Computed values

## Zn4S3Te in R3m, neutral S vacancy (site 5 of 6), 48-atom cell
HSE06 results
theoretical widest gap near the Fermi level: 0.844 eV
theoretical gap between filled and empty levels: 0.844 eV

## orthorhombic LiHZnCO₄ in Pmn2₁, no. 31
HSE06 results
theoretical widest gap near the Fermi level: 5.819 eV
theoretical gap between filled and empty levels: 5.819 eV

## tetragonal Mg₂CdZnO₄ in P4̄m2, no. 115, Ag on the Zn site, 1 in 8
DD-PBE0 results
remark: doubtful
theoretical widest gap near the Fermi level: 2.340 eV

## ZnAl2Se3Te in P1
PBEsol results
theoretical widest gap near the Fermi level: 1.817 eV
theoretical gap between filled and empty levels: 1.817 eV